1. Sc–H bond in gas-phase ScH: r2SCAN-D4//ωB97X-D3(BJ) (remark: not checked against measurements; a ground state's spin is unsure) BDE(0 K) 2.57 eV
2. SbBr2(NH2) → SbBr2 + NH2 (gas phase): B2GP-PLYP-D3(BJ)//ωB97X-D3(BJ) (remark: not checked against measurements) BDE(0 K) 2.75 eV
3. the gas-phase dissociation Mo(NtBu)(OH) → Mo(NtBu) + OH: ωB97M-V//ωB97X-D3(BJ) (remark: not checked against measurements; a ground state's spin is unsure) BDE(0 K) 5.02 eV
4. PH(NH2) → PH + NH2 (gas phase): B2GP-PLYP-D3(BJ)//ωB97X-D3(BJ) (remark: not checked against measurements; a structure keeps a stray imaginary mode) BDE(0 K) 3.24 eV
5. B(SiH3)(g) dissociating to B(g) and SiH3(g): B2GP-PLYP-D3(BJ)//ωB97X-D3(BJ) (remark: not checked against measurements; a structure keeps a stray imaginary mode) BDE(0 K) 2.42 eV
6. the gas-phase dissociation MgH(OiPr) → MgH + OiPr: CCSD(T)//ωB97X-D3(BJ) (remark: not checked against measurements) BDE(0 K) 4.36 eV
7. splitting of a free MnOBr2 molecule into neutral MnBr2 and O fragments: B2GP-PLYP-D3(BJ)//ωB97X-D3(BJ) (remark: not checked against measurements; spin-contaminated) BDE(0 K) 1.62 eV
8. the gas-phase dissociation TaHF2 → TaHF + F: B2GP-PLYP-D3(BJ)//ωB97X-D3(BJ) (remark: not checked against measurements; a ground state's spin is unsure) BDE(0 K) 6.97 eV
9. W–Cl bond in gas-phase WCl: CCSD(T)//ωB97X-D3(BJ) (remark: not checked against measurements; a ground state's spin is unsure) BDE(0 K) 4.14 eV
10. Co(CO)(NO) → Co(CO) + NO (gas phase): r2SCAN-D4//ωB97X-D3(BJ) (remark: not checked against measurements) BDE(0 K) 2.60 eV
11. splitting of a free VOCl molecule into neutral VCl and O fragments: ωB97M-V//ωB97X-D3(BJ) (remark: not checked against measurements; unsure, as CCSD(T) disagrees) BDE(0 K) 6.31 eV
12. splitting of a free SiHBr molecule into neutral SiBr and H fragments: PBE0-D3(BJ)//ωB97X-D3(BJ) (remark: not checked against measurements) BDE(0 K) 2.92 eV